Compound; Symmetry; Theory; Result
V2GeN; P6_3/mmc; r2SCAN; "absolute value of eQV_zz/h at the germanium nucleus 91.7 MHz; maximum germanium nuclear quadrupole resonance (NQR) frequency 15.3 MHz; electric field gradient Vzz at N 0.07 ×10²¹ V/m²; asymmetry parameter of the electric field gradient at N 0.00; absolute value of eQV_zz/h at the nitrogen nucleus 0.033 MHz; maximum nitrogen nuclear quadrupole resonance (NQR) frequency 0.025 MHz"
BaBiInBr6; P-31c; r2SCAN+rVV10; "absolute value of eQV_zz/h at the bismuth nucleus 16.7 MHz; maximum bismuth nuclear quadrupole resonance (NQR) frequency 2.79 MHz; electric field gradient Vzz at In 1.56 ×10²¹ V/m²; asymmetry parameter of the electric field gradient at In 0.00; absolute value of eQV_zz/h at the indium nucleus 29.2 MHz; maximum indium nuclear quadrupole resonance (NQR) frequency 4.86 MHz"
RbBaAlTe3; Cmcm; r2SCAN+rVV10; "absolute value of eQV_zz/h at the barium nucleus 35.8 MHz; maximum barium nuclear quadrupole resonance (NQR) frequency 20.5 MHz; electric field gradient Vzz at Al -2.92 ×10²¹ V/m²; asymmetry parameter of the electric field gradient at Al 0.37; absolute value of eQV_zz/h at the aluminum nucleus 10.4 MHz; maximum aluminum nuclear quadrupole resonance (NQR) frequency 3.03 MHz"
KBiGa2I6; R3; r2SCAN+rVV10; "absolute value of eQV_zz/h at the bismuth nucleus 6.17 MHz; maximum bismuth nuclear quadrupole resonance (NQR) frequency 1.03 MHz"
zeolite Li-ABW (LiAlSiO4·H2O); -; r2SCAN; "absolute value of eQV_zz/h at the aluminum nucleus 2.54 MHz; maximum aluminum nuclear quadrupole resonance (NQR) frequency 0.742 MHz; electric field gradient Vzz at Si -0.68 ×10²¹ V/m²; asymmetry parameter of the electric field gradient at Si 0.46"
LaTiO3; R-3c; r2SCAN+U; "absolute value of eQV_zz/h at the titanium nucleus 35.8 MHz; maximum titanium nuclear quadrupole resonance (NQR) frequency 7.68 MHz; electric field gradient Vzz at O 1.29 ×10²¹ V/m²; asymmetry parameter of the electric field gradient at O 0.16; absolute value of eQV_zz/h at the oxygen nucleus 0.798 MHz; maximum oxygen nuclear quadrupole resonance (NQR) frequency 0.238 MHz"
Ba2Au4In3Ga; P-4m2; r2SCAN; "absolute value of eQV_zz/h at the gallium nucleus 6.63 MHz; maximum gallium nuclear quadrupole resonance (NQR) frequency 3.31 MHz"
sodalite-type Ca4Al6O13; -; r2SCAN; "absolute value of eQV_zz/h at the aluminum nucleus 0.980 MHz; maximum aluminum nuclear quadrupole resonance (NQR) frequency 0.294 MHz"
eta-Nb3Fe3N; -; r2SCAN; "absolute value of eQV_zz/h at the nitrogen nucleus 0.168 MHz; maximum nitrogen nuclear quadrupole resonance (NQR) frequency 0.126 MHz"
Co3MnO8; R-3m; r2SCAN+U+rVV10; "absolute value of eQV_zz/h at the manganese nucleus 19.1 MHz; maximum manganese nuclear quadrupole resonance (NQR) frequency 5.65 MHz"
CaBeAsF; P4/nmm; r2SCAN; "absolute value of eQV_zz/h at the beryllium nucleus 0.024 MHz; maximum beryllium nuclear quadrupole resonance (NQR) frequency 0.012 MHz; electric field gradient Vzz at As -2.16 ×10²¹ V/m²; asymmetry parameter of the electric field gradient at As 0.00; absolute value of eQV_zz/h at the arsenic nucleus 16.2 MHz; maximum arsenic nuclear quadrupole resonance (NQR) frequency 8.11 MHz"
Be2(BO3)Cl; R-3c; r2SCAN; "absolute value of eQV_zz/h at the boron nucleus 2.54 MHz; maximum boron nuclear quadrupole resonance (NQR) frequency 1.27 MHz; electric field gradient Vzz at O 6.27 ×10²¹ V/m²; asymmetry parameter of the electric field gradient at O 0.75; absolute value of eQV_zz/h at the oxygen nucleus 3.88 MHz; maximum oxygen nuclear quadrupole resonance (NQR) frequency 1.07 MHz"